formula; symmetry; system; theory; result
cubic cadmium(II) telluride; -; Va_Te–H_i complex, q = +1; DFT (r2SCAN); "Bader charge of Cd (mean over 2 atoms 2.2 Å from the defect's centre) 0.66 e; Bader charge of Cd (mean over 2 atoms 3.9 Å from the defect's centre) 0.57 e; Bader charge of Te (mean over 3 atoms 4.2 Å from the defect's centre) -0.60 e; Bader charge of Te (mean over 3 atoms 4.3 Å from the defect's centre) -0.60 e; Bader charge of Te (mean over 2 atoms 4.7 Å from the defect's centre) -0.58 e; Bader charge of Cd (mean over 2 atoms 5.0 Å from the defect's centre) 0.59 e"
Nb2N; P-31m; interstitial Cd; DFT (r2SCAN); "Bader charge of Cd -0.90 e; magnetic moment of Cd 0 μB; relaxation volume 24.0 Å³; shortest Cd-Nb distance 2.47 Å"
NbAl3 (niobium trialuminide); I4/mmm; point defect Cd_Nb; DFT (r2SCAN); "Bader charge of Cd -0.62 e; magnetic moment of Cd 0 μB; relaxation volume 7.6 Å³; shortest Cd-Al distance 2.77 Å"